Calculations on Al migration by the vacancy mechanism in WAl5 (space group P6322) (path: the easiest that leads in all three directions) with r²SCAN on a learned potential's paths yield a migration barrier Em for 3D percolation of 0.85 eV.
With r2SCAN meta-GGA, we obtain for a disordered solid solution of ScS1−xPx (x = 0.267) (space group Fm-3m) a mean nearest-neighbor Sc–S bond distance of 2.63 Å and a mean nearest-neighbor Sc–P bond distance of 2.59 Å.
Calculations on Ba8Rh3S (space group R-3m) with r²SCAN+rVV10 yield a shortest Ba–Rh distance of 3.02 Å and a shortest Ba–S distance of 3.12 Å.
Calculations on the (11-20) facet of Sm3MnAlS7 (space group P63) (terminated by a half-occupied layer of S, with S (out of SmS2), Sm, SmS (out of SmS2), a half-occupied layer of S and Sm beneath) with r2SCAN meta-GGA (remark: 4f levels left out) yield a height of occupied surface states above the valence-band maximum (VBM) of 0.14 eV, a depth of empty surface states below the conduction band minimum of 0.20 eV and a scalar surface stress ½ Tr f (positive if tensile) of -0.1 N/m.
With r²SCAN+rVV10 with HSE06 band edges, we obtain for an O dopant on a Bi site (O_Bi) in Ba2CaBi2 (space group Cmc21) (at (0, 0.18, 0.74), Wyckoff 4a) a PL band width W(300 K) for hole capture by the 0 state of 0.34 eV.
Calculations on Si on V's site in K3VO3S (space group P21/m) with r²SCAN with HSE06 band edges yield a no. of unpaired electrons for defect charge 0 of 1 and a no. of unpaired electrons for defect charge -1 of 0.00.
With r²SCAN+rVV10 with HSE06 band edges, we obtain for a Ba monovacancy (V_Ba) in BaAgSb (space group P63/mmc) (at the defect's most favorable μ limit) a formation energy with the Fermi level at midgap of 0.78 eV.
With r²SCAN with HSE06 band edges, we obtain for interstitial H (H_i) in HfAs2O7 (hafnium pyroarsenate) (space group P21/c) (at the defect's most favorable μ limit) a ΔEf(q = +1) with the Fermi energy at the VBM of -2.48 eV, a ΔEf(q = 0) with the Fermi energy at the VBM of 2.08 eV and a ΔEf(q = -1) with the Fermi energy at the VBM of 5.39 eV.
With r²SCAN with HSE06 band edges, we obtain for an As dopant on an Al site (As_Al) in AlN (aluminium nitride) (at the defect's most favorable μ limit) a formation energy with the Fermi level at midgap of 3.54 eV.
Calculations on a Zn monovacancy (V_Zn) in Cd4ZnS5 (space group R3m) (at the defect's most favorable μ limit) with r²SCAN with HSE06 band edges (remark: further charges may be stable) yield a formation energy with the Fermi level at midgap of 1.65 eV.
With r²SCAN with HSE06 band edges, we obtain for a Zr dopant on a Lu site (Zr_Lu) in scheelite lutetium orthoniobate (remark: further charges may be stable) a no. of unpaired electrons for defect charge +1 of 0.00 and a no. of unpaired electrons for defect charge 0 of 1.
With r2SCAN meta-GGA, we obtain for the (100) facet of CuAgZn2 (space group P4/mmm) (terminated by a half-occupied layer of Zn, with CuAg beneath) a scalar surface stress ½ Tr f (positive if tensile) of 1.9 N/m.